| Formula | Space group | Case | Theory | Remark | Result | expt. |
|---|---|---|---|---|---|---|
| BiInCu2Au2 | I4mm | - | DFT (PBE) | - | energy of formation -0.01 eV per atom | - |
| SnRb4S4 | P-43m | - | DFT (PBE) | - | mean electron mass 0.42 electron masses | - |
| IrPS | Pmn21 | - | PET-MAD-S 1.6+D3(BJ) (machine-learned potential) | - | lowest optical phonon at the zone centre (negative if imaginary) 127.0 cm⁻¹ | - |
| W2CsC6 | Fd-3m | with the lattice vectors of CsW2O6 | DFT (PBE) | - | density of states within about 0.4 eV of the Fermi level 0.461 states/eV per atom | - |
| beta-titanium | - | - | DFT (PBEsol) | - | density 4.831 g/cm³; mean distance to the nearest neighbour 2.775 Å; lattice constant a 3.205 Å; shortest distance from Ti to another atom 2.775 Å | density 4.4 g/cm³ (β, bcc, high-temperature phase), a = 3.307 Å (β) |
| ordered SnS0.4Se1.6 | P-3m1 | - | optB88-vdW | - | energy of formation -0.32 eV per atom | - |
| YGaAl2N4 | Cm | - | DFT (PBEsol) | - | static permittivity 11.2 | - |
| CrHf4N5 | I4/m | -1% (001) biaxial strain | MS2 | doubtful: the cells may be in different spin or electronic states, so their differences needn't come from the stated change | density of states within about 0.2 eV of the Fermi level 0.349 states/eV per atom; spin polarisation near the Fermi level 6.11 %; largest spin moment on one atom 2.292 μB | - |
| β-silicon nitride | - | +0.75% (11-20) biaxial strain | PBE+D3(BJ) | - | hole mass (harmonic mean over directions) 0.987 m_e; energy relative to the unstrained cell 1.677 meV/atom; mean in-plane stress, positive in tension 3.352 GPa | - |
| sulfur | P3221 | biaxially strained by +1.5% in the (0001) plane, cell otherwise fixed | PBEsol+D3 | - | hole mass (harmonic mean over directions) 1.452 m_e; energy relative to the unstrained cell 1.137 meV/atom; mean in-plane stress, positive in tension 0.529 GPa | - |
| ordered Ge0.25Si0.75O2 | P-4 | [100] axis strained uniaxially by +3% | HSE06@PBE | - | theoretical band gap 7.03 eV | - |
| Mo2NbCN2 | Pm | - | DFT (PBEsol) | - | energy of formation -0.58 eV per atom | - |